Calculations on HCN_ad → CH_ad + N_ad on the (010) facet of ScSi terminated by both Sc and Si (axis lengths c < a < b) with rev-vdW-DF2 (remark: this method missed its lab check) yield a transition-state energy relative to the adsorbed reactant of 0.88 eV and an ETS relative to the gas-phase reactant of -0.90 eV.
Calculations on SiCl3I* dissociation to SiCl2I* + Cl* on the CoSi2(110) surface exposing both Co and Si with RPBE//rev-vdW-DF2 (remark: a lower path, on which other bonds change too, may exist; the reactant is unbound in this method, so this means little) yield a transition-state energy relative to the adsorbed reactant of 1.12 eV.
Calculations on the reaction Hf(NH2)Cp2Cl2* → HfCp2Cl2* + NH2* on Hf/N-terminated HfN(100) with RPBE//rev-vdW-DF2 (remark: an adsorbate's ring lies on the surface, and has nearly left its metal) yield a transition-state energy relative to the adsorbed reactant of 0.77 eV.
With optB88-vdW//rev-vdW-DF2, we obtain for the elementary step CoCl2* → CoCl* + Cl* on CoAl(110) (Al/Co termination) precovered with 6.6 Cl nm⁻² (slab area 0.91 × 10⁻¹⁴ cm² per cell) (remark: the same calculation in rev-vdW-DF2 missed its lab check on clean surfaces' barriers; the saddle has no imaginary mode on a rigid slab) a transition-state energy relative to the adsorbed reactant of 0.53 eV, a reverse Ea relative to isolated adsorbed products of 0.33 eV and an ETS relative to the gas-phase reactant of -1.48 eV.